First-principles data

TASK predicts that the (100) surface of BaAl2Sn2 (P4/nmm) (5.1 Å film) has a work function Φ of 3.56 eV. HSE06 gives YMn2Si2(100) surface (I4/mmm, no. 139) (3.8 Å thick layer) a magnetic moment per atom of 1.67 μ_B/atom. WC gives Ag2HgSiSe4(100) surface (I-42m, no. 121) (5.8 Å thick layer) an ionisation energy of 5.36 eV. PET-OMAD-S (machine-learned potential) predicts that CaMg4Ag2(001) surface (P42/mnm, no. 136) (6.8 Å thick layer) has a specific surface energy of 0.81 J/m^2. PBEsol predicts that Hf4SnC2Se(11-20) surface (P-6m2, no. 187) (6.7 Å thick layer) has an electronic density of states near the Fermi level (within about 0.2 eV) of 0.612 states/eV per atom. r2SCAN gives Zr substituting for Mn in MnGaGe (P4/nmm, no. 129) (doped with 25% zirconium) an a-axis length of 4.102 Å, a c lattice constant of 6.150 Å, an average distance from the dopant site to its 12 nearest neighbors of 2.822 Å and a relative change in mean atomic volume of 8.907 %. HSE06 gives a neutral Ni antisite on the Rh site (next to 8 Ni and 4 Rh) in Rh3Ni2 (I4/mmm, no. 139) (25 atoms/cell) (remark: doubtful: the cells may be in different spin or electronic states, so their differences needn't come from the stated change) an electronic density of states near the Fermi level (within about 0.4 eV) of 0.527 states/eV per atom. SCAN gives In2Ga2S3Se (Cm, no. 8) a hole conductivity effective mass (directional harmonic mean) of 0.406 m_e.